Computed values

crystal  symmetry  system  functional  remark  result  measured
orthorhombic NbV$_2$TiO$_8$  Cmmm  -1% uniaxial strain along [100]  DFT (PBE)  -  net spin moment 0.2 μB/atom  -
orthorhombic Al$_6$Co$_2$RhRu$_3$  Cmmm  -  BLYP  doubtful: it includes the strain energy of another functional's geometry  formation energy per atom -0.7 eV atom⁻¹  -
orthorhombic Cu$_2$CsI$_3$  Cmcm  +1.5% biaxial strain in the (010) plane  SCAN  -  calculated direct band gap 2.494 eV  -
tetragonal ordered Cd$_{0.2}$Zn$_{0.8}$Te  I$\bar{4}$m2  at 4 GPa  DFT (PBEsol)  -  relative change in volume ΔV/V$_0$ -6.752 %  -
tetragonal Ni$_3$Pt$_3$FeV  P$\bar{4}$m2  -  PET-OMat-S (machine-learned potential)  -  formation energy per atom -0.3 eV atom⁻¹  -
PbLa2TiO6  R-3  -  DFT (PBE)  -  atomic volume 15 Å^3/atom  -
bcc Fe  Im$\bar{3}$m  +2.25% uniaxial strain along [110]  DFT (PBEsol)  -  theoretical density 8.339 g cm⁻³; ⟨d$_{NN}$⟩ 2.416 angstrom; min. Fe–1NN distance 2.416 angstrom; maximum first-shell Fe–neighbour separation r$_{max}$ 2.455 angstrom; mean transverse strain ε$_{trans}$ -0.599 %  unstrained Fe (alpha, Im-3m): density = 7.874 g/cm³
RhCoAl2  P4/mmm  -  MACE-MPA-0 (machine-learned potential)  -  K$_0$ 197 GPa  -